The (112̄0) surface plane of InAuPdLa [R3m] (4.7 Å thick film) was studied in PBEsol, where its density of states within about 0.2 eV of the Fermi level equals 0.446 states/eV per atom.